Calculated properties

compound & symmetry & case & measured & functional & remark & result \\
\hline
HgZnS2 & P3m1 & - & - & Stillinger-Weber (force field) & - & Hill-averaged shear modulus G$_H$ 28.11 GPa; Young's modulus (Voigt–Reuss–Hill average) 76.12 GPa; elastic modulus C$_{11}$ 130.3 GPa; elastic modulus C$_{12}$ 67.39 GPa; elastic modulus C$_{13}$ 63.98 GPa; elastic modulus C$_{33}$ 130.2 GPa \\
orthorhombic MnCo$_3$ & Pmmm, #47 & - & - & MEAM (force field) & - & Hill-averaged shear modulus G$_H$ 72.58 GPa; Young's modulus (Voigt–Reuss–Hill average) 192.8 GPa; ν (Hill average) 0.328; aggregate compressional wave velocity V$_P$ 5.750 km/s; v$_t$ (polycrystal) 2.907 km/s; elastic-constant Debye temperature T$_D$ 433.7 K \\
cubic W$_6$CoCu & Pm$\bar{3}$, #200 & - & - & MACE-MPA-0 (machine-learned potential) & - & Hill-averaged shear modulus G$_H$ 106.8 GPa; Young's modulus (Voigt–Reuss–Hill average) 279.6 GPa; elastic modulus C$_{11}$ 443.4 GPa; elastic modulus C$_{12}$ 144.5 GPa; elastic modulus C$_{44}$ 85.09 GPa; ν (Hill average) 0.309 \\
monoclinic LiFeS$_2$O$_8$ & C2/m, #12 & - & - & SevenNet-l3i5 (machine-learned potential) & - & Hill-averaged shear modulus G$_H$ 22.80 GPa; Young's modulus (Voigt–Reuss–Hill average) 54.54 GPa \\
TiBiFe2O6 & R3 & - & - & PET-OMat-S (machine-learned potential) & not the ground state & Hill-averaged shear modulus G$_H$ 36.63 GPa; Young's modulus (Voigt–Reuss–Hill average) 101.0 GPa; elastic modulus C$_{11}$ 238.7 GPa; elastic modulus C$_{12}$ 130.9 GPa; elastic modulus C$_{13}$ 94.73 GPa; elastic modulus C$_{33}$ 166.2 GPa \\
WMoCrN3 & R32 & - & - & SevenNet-l3i5 (machine-learned potential) & - & Hill-averaged shear modulus G$_H$ 132.2 GPa; Young's modulus (Voigt–Reuss–Hill average) 347.9 GPa; elastic modulus C$_{11}$ 499.2 GPa; elastic modulus C$_{12}$ 248.6 GPa; elastic modulus C$_{13}$ 165.3 GPa; elastic modulus C$_{33}$ 674.0 GPa \\
gamma-CuBr & - & - & C11 43.5 GPa, C12 34.9 GPa, C44 14.7 GPa & PBE+D3 & - & Hill-averaged shear modulus G$_H$ 8.92 GPa; Young's modulus (Voigt–Reuss–Hill average) 25.29 GPa; elastic modulus C$_{11}$ 57.89 GPa; elastic modulus C$_{12}$ 48.55 GPa; elastic modulus C$_{44}$ 13.72 GPa \\
MnCoPd3Cu3 & Pmm2 & - & - & SevenNet-l3i5 (machine-learned potential) & - & Hill-averaged shear modulus G$_H$ 43.95 GPa; Young's modulus (Voigt–Reuss–Hill average) 119.3 GPa; ν (Hill average) 0.357; aggregate compressional wave velocity V$_P$ 4.567 km/s; v$_t$ (polycrystal) 2.153 km/s; elastic-constant Debye temperature T$_D$ 301.8 K \\
NaLiBi2O6 & R3 & - & - & MACE-MPA-0 (machine-learned potential) & - & Hill-averaged shear modulus G$_H$ 20.82 GPa; Young's modulus (Voigt–Reuss–Hill average) 54.03 GPa; elastic modulus C$_{11}$ 146.5 GPa; elastic modulus C$_{12}$ 67.64 GPa; elastic modulus C$_{13}$ 12.44 GPa; elastic modulus C$_{33}$ 36.73 GPa \\
orthorhombic HfV$_3$Si$_4$ & Pmm2, #25 & - & - & PET-OMAD-S (machine-learned potential) & - & Hill-averaged shear modulus G$_H$ 64.10 GPa; Young's modulus (Voigt–Reuss–Hill average) 169.1 GPa \\
InScO3 & R3c & - & - & SevenNet-0 (machine-learned potential) & - & Hill-averaged shear modulus G$_H$ 60.03 GPa; Young's modulus (Voigt–Reuss–Hill average) 159.9 GPa; elastic modulus C$_{11}$ 260.0 GPa; elastic modulus C$_{12}$ 140.2 GPa; elastic modulus C$_{13}$ 109.4 GPa; elastic modulus C$_{33}$ 206.7 GPa \\
monoclinic ordered Sc$_{0.625}$Al$_{0.375}$N & P2/m, #10 & Pm order with 54% unlike pairs & - & MACE-MPA-0 (machine-learned potential) & - & Hill-averaged shear modulus G$_H$ 137.5 GPa; Young's modulus (Voigt–Reuss–Hill average) 325.4 GPa; E$_{rel}$ (reference: Pm ordering, 33% unlike pairs) 52.60 meV atom⁻¹ \\
trigonal ordered AlTe$_{0.25}$Se$_{0.5}$S$_{0.25}$ & P3m1, #156 & - & - & PET-OMat-S+D3(BJ) (machine-learned potential) & - & Hill-averaged shear modulus G$_H$ 17.77 GPa; Young's modulus (Voigt–Reuss–Hill average) 44.32 GPa; elastic modulus C$_{11}$ 87.77 GPa; elastic modulus C$_{12}$ 20.91 GPa; elastic modulus C$_{13}$ 10.36 GPa; elastic modulus C$_{33}$ 34.34 GPa \\
cubic CaSi$_2$ & P4$_1$32, #213 & - & - & DFT (PBEsol) & - & Hill-averaged shear modulus G$_H$ 19.48 GPa; Young's modulus (Voigt–Reuss–Hill average) 53.28 GPa; elastic modulus C$_{11}$ 76.14 GPa; elastic modulus C$_{12}$ 62.52 GPa; elastic modulus C$_{44}$ 38.02 GPa; ν (Hill average) 0.368 \\
tetragonal Zn$_3$SSe$_2$ & I$\bar{4}$m2, #119 & - & - & MACE-MPA-0 (machine-learned potential) & - & Hill-averaged shear modulus G$_H$ 28.00 GPa; Young's modulus (Voigt–Reuss–Hill average) 72.83 GPa; elastic modulus C$_{11}$ 107.1 GPa; elastic modulus C$_{12}$ 26.65 GPa; elastic modulus C$_{13}$ 49.64 GPa; elastic modulus C$_{33}$ 81.35 GPa \\
hexagonal Li$_6$BSi$_2$ & P$\bar{6}$2m, #189 & - & - & PET-OMat-S (machine-learned potential) & - & Hill-averaged shear modulus G$_H$ 24.65 GPa; Young's modulus (Voigt–Reuss–Hill average) 63.48 GPa; elastic modulus C$_{11}$ 106.6 GPa; elastic modulus C$_{12}$ 21.21 GPa; elastic modulus C$_{13}$ 0.73 GPa; elastic modulus C$_{33}$ 199.3 GPa \\